At the r2SCAN level, an O atom (neighbours In at 2.19 Å (which has 6 O), Zn at 2.21 Å (4 O), In at 2.24 Å (5 O), In at 2.27 Å (6 O), In at 2.41 Å (4 O); 2.98 Å from the defect) at an O vacancy (charge +1; the missing O was bonded to 3 In and 1 Zn; nearest metals In at 1.8 Å, In at 2.2 Å, Zn at 2.2 Å, In at 2.8 Å and In at 3.6 Å) in amorphous In-Zn-O with In:Zn = 2:1 (remark: not checked against measurements; a learned potential made the glass; it may ionize in a larger cell; this form is never the stable one in HSE06) shows an isotropic ¹⁷O hyperfine coupling of -69.0 MHz, a principal ¹⁷O hyperfine value (smallest in size) of -58.0 MHz, a principal ¹⁷O hyperfine value (middle in size) of -59.0 MHz and a principal ¹⁷O hyperfine value (largest in size) of -91.0 MHz.